| compound | case | functional | shortest Al–P distance around Al (×4) [Å] | Al–P bond-stretching stiffness for each of the 4 P atoms closest to Al [eV/Å²] | shortest Al–In distance around Al (×6) [Å] | Al–In bond-stretching stiffness for each of the 6 In atoms closest to Al [eV/Å²] |
|---|---|---|---|---|---|---|
| ZB indium(III) phosphide | Al_i center, charge +2, 1 unpaired electron | hybrid DFT (HSE06) | 2.46 | 2.9 | 3.13 | 2.2 |